First-principles data

Task: estimate the PBEsol+DMFT result for Fe2S3N (space group C2/m) (ordering with C2/m symmetry, 0% of pairs unlike).
Answer: maximum PM-phase persistent d-shell moment 1.301 μ_B, largest instantaneous d-electron local moment 1.979 μ_B and mass enhancement factor 3.028

Task: estimate the r2SCAN meta-GGA result for perovskite-type Mn4C (space group Pm-3m) (remark: doubtful).
Answer: atomic volume 12.2 Å³/atom

Task: estimate the r2SCAN meta-GGA result for InCuO (space group R-3m).
Answer: atomic volume 16.7 Å³/atom

Q: What does M06-SX give for C16H10HgN4O2 (space group P-1) (under 2 GPa)?
A: The calculated minimum vertical band gap is 2.747 eV.

Q: What does HSE06 hybrid DFT give for ordered FeCl0.5I2.5 (space group Amm2)?
A: The net spin moment is 1.00 Bohr magnetons per atom.

Q: What does LAK give for Mg2Cu3SbO6 (space group R-3c)?
A: The calculated band gap is 1.56 eV.

Task: estimate the GGA-PBEsol result for TiFeNi2 (space group I4/mmm).
Answer: net spin moment 0.56 Bohr magnetons per atom

Q: What does GGA-PBEsol give for vacancy-ordered double perovskite cesium hexabromotellurate?
A: The G_VRH is 6.47 GPa, the Young's modulus (Voigt–Reuss–Hill average) is 16.38 GPa, the elastic tensor component C11 is 18.13 GPa, the elastic tensor component C12 is 8.37 GPa and the elastic tensor component C44 is 7.82 GPa.

Q: What does MACE-MPA-0 (machine-learned potential) give for Ni3Fe4 (space group I4/mmm)?
A: The bulk modulus B0 is 179 GPa.

Task: estimate the BEEF-vdW result for BaIn4GeSi2 (space group P4/mmm).
Answer: atomic volume 27.5 Å³/atom

Task: estimate the BLYP result for ordered Sn0.5Ge0.5Pb2 (space group P-3m1).
Answer: calculated band gap 0.00 eV

Q: What does r2SCAN meta-GGA give for Hf4InGa (space group Cmmm) (-1.2% uniaxial strain along [010])?
A: The first-shell In bond distance (max.) is 2.973 Å and the mean strain normal to the load axis is 0.484 %.

Task: estimate the r2SCAN meta-GGA result for AgGaCl3Br (space group P1).
Answer: bulk modulus B0 8 GPa

Task: estimate the MACE-MPA-0 (machine-learned potential) result for TiNb3C2P2 (space group P3m1).
Answer: elastic tensor component C44 164.7 GPa, isotropic Poisson ratio (VRH) 0.263, polycrystalline longitudinal sound velocity 7.953 km/s, transverse wave speed cT in a polycrystalline solid 4.508 km/s and Debye temperature ΘD from the average sound velocity 628.3 K

Q: What does GGA-PBEsol give for YSbCu2Te4 (space group P2/m)?
A: The E_form is -0.44 eV/atom.

Task: estimate the RPA@r2SCAN result for PtPdSi2 (space group P4/mmm) (remark: doubtful: it includes the strain energy of another functional's geometry).
Answer: E − E(Fm-3m) 14.16 meV/atom